Computed values

r2SCAN meta-GGA gives the (010) surface of NiPdGeSi in Pmn21 (t_film = 17.2 Å) (remark: doubtful: it includes the strain energy of another functional's geometry) a surface energy γ of 1.44 J/m^2.
DFT (PBE) predicts that the (11-20) surface of Al5PAs4 in R3m (4.0 Å film) has an average nearest-neighbor distance ⟨dNN⟩ of 2.385 Å, a slab thickness between the outermost nuclei of 2.538 Å and a shortest interatomic distance of 2.303 Å.
r2SCAN meta-GGA predicts that Al2Ga2N2AsP in P2 (remark: doubtful) has a density of states N(E) averaged over approximately EF ± 0.4 eV of 0.059 states/eV per atom.
DFT (PBE) gives Cd replacing In (next to 1 P and 3 Sb) in ordered InP0.5Sb0.5 in R3m (x_Cd = 7.14%) a lattice parameter a of 4.413 Å, a unit-cell parameter c of 22.12 Å, a ⟨d⟩ from the doped site to its 4 NNs of 2.723 Å and a change in average atomic volume of -0.647 %.